Simulation summary

N_O defect near the interface between amorphous HfO₂ and the amorphous InGaZn₄O₇ beneath it (a-InGaZn₄O₇ side, 1.9 Å from interface 2, local coordination 1 Ga + 1 In + 2 Zn) was studied in HSE06 (remark: one site in one model; the glass itself may hold the carrier; a nearby site is lower; a lower state of another sort isn't counted; includes a wider rearrangement of the stack; not converged with the cell's size; this method missed its lab check), where its (+5/-1) charge transition level above the VBM of amorphous InGaZn₄O₇ equals 1.84 eV, its trap level (+5/-1) below E_C of a-InGaZn₄O₇ equals 0.63 eV, its (+5/-1) charge transition level above the VBM of amorphous HfO₂ equals 1.86 eV and its trap level (+5/-1) below E_C of a-HfO₂ equals 3.69 eV.
Within TASK, interstitial N atom in the vicinity of the a-Al₂O₃/a-InGaZn₄O₇ interface (d = 1.7 Å into a-InGaZn₄O₇ (interface 1), coordination 1 Al + 2 O for charge +3 and 1 O + 3 Zn for charge -1) (remark: one site in one model; a metastable level in HSE06; its depth differs with its charge; the same calculation in HSE06 missed its lab check) is found to have a (+1/0) charge transition level above the VBM of amorphous InGaZn₄O₇ of 1.15 eV.